{"compound": "KNa2Pb3Mg3In3Se12", "space_group": "P2/m", "method": "r²SCAN", "G [GPa]": 28, "elastic modulus (E) [GPa]": 72}
{"compound": "SnAg2S2Cl2", "space_group": "R-3m, no. 166", "method": "r²SCAN", "volume [Å³/atom]": 24.3}
{"compound": "V2TiCrCa4O12", "space_group": "P-1, no. 2", "method": "derived from Berry phases for the Born charges (r²SCAN+U)", "max. principal BEC of V [e]": 8.61}
{"compound": "MoHg3O4", "space_group": "P2/c, no. 13", "method": "r²SCAN+rVV10", "remark": "without LO-TO splitting", "top zone-centre optical mode [cm⁻¹]": 898}
{"compound": "Ti2Ni2NdLa3O12", "space_group": "P-1, no. 2", "method": "r²SCAN", "K_0 [GPa]": 166}
{"compound": "YAsO3", "space_group": "P21/c", "method": "r²SCAN", "volume [Å³/atom]": 13.3}
{"compound": "HfZnAl2", "space_group": "P4/mmm", "system": "spin-orbit: if heavy", "method": "Ziman's formula (on r²SCAN's electron-phonon coupling, with PBEsol's spin-orbit correction)", "phonon-limited TCR at 300 K (r2SCAN, including any SOC correction) [% per K]": 0.383}
{"compound": "(C2H6)(CH4)(HCl)2(PBrF2)", "space_group": "P1, no. 1", "method": "r²SCAN+rVV10", "formation energy per atom [eV atom⁻¹]": -0.60}
{"compound": "(010)-oriented GaCuSi2As4 surface", "space_group": "Pc, no. 7", "method": "r²SCAN", "surface energy σ [J/m^2]": 0.67}
{"compound": "(001)-oriented NiNb2 surface", "space_group": "I4/mcm, no. 140", "system": "no spin", "method": "r²SCAN", "surface energy σ [J/m^2]": 2.64}
{"compound": "Al4Ge2SiBS4", "space_group": "P3m1", "system": "spin-orbit: if heavy", "method": "r²SCAN with the coupling to phonons", "Sommerfeld coefficient γ (r2SCAN, SOC-corrected where applicable) [mJ/(mol K²)]": 2.51}
{"compound": "Sn8NaCs4TeI3Cl16", "space_group": "P1, no. 1", "method": "HSEsol", "calculated direct band gap [eV]": 2.96, "volumetric mass density [g/cm3]": 3.67}